First-principles data

* Br4Cs2I2Sn (space group #139): HISS (remark: doubtful) harmonic average of the effective mass of holes over crystal directions 1.087 m_0
* PtS4Se2Sn2 (space group #8), two-dimensional crystal, 1 monolayer: GLLB-SC harmonic average of the effective mass of holes over crystal directions 0.433 m_0
* ordered CdTe0.125Se0.5S0.375 (space group #8): r2SCAN meta-GGA harmonic average of the effective mass of holes over crystal directions 0.312 m_0, mixing enthalpy with respect to Pmc21 Cd2SeS and Pmc21 Cd2TeSe 11.41 meV per atom
* Pd3S8V2 (space group #164): vdW-DF harmonic average of the effective mass of holes over crystal directions 1.279 m_0
* SrPb2Br6 (space group C2/m): rVV10 harmonic average of the effective mass of holes over crystal directions 1.967 m_0
* CaCl3Cs2I (space group #71): r2SCAN meta-GGA (remark: doubtful) harmonic average of the effective mass of holes over crystal directions 1.805 m_0
* BrLuO (space group #166), two-dimensional crystal, number of layers: 2: optB88-vdW harmonic average of the effective mass of holes over crystal directions 1.238 m_0
* AgAl2CuS4 (space group #121): r2SCAN meta-GGA harmonic average of the effective mass of holes over crystal directions 0.712 m_0